Simulation summary

We ran DFT-HSE06 on a nitrogen-on-carbon substitution neighboring a titanium-on-silicon substitution (N_{C}–Ti_{Si}) in 4H-SiC (4H polytype, charge 0, spin 1/2, on the hexagonal site of C and the quasi-cubic site of Si, about Cs symmetry, nucleus: C with 3 Si at 1.85 Å and 1 Ti at 2.13 Å, 2.13 Å from the atom with the most spin) and found that its A(¹³C) principal value (smallest in magnitude) is -14.0 MHz, its intermediate-magnitude principal value of the ¹³C hyperfine tensor is -15.0 MHz, its principal ¹³C hyperfine coupling constant of largest magnitude is -17.1 MHz and its core polarisation term of the ¹³C isotropic HFCC is 1.30 MHz.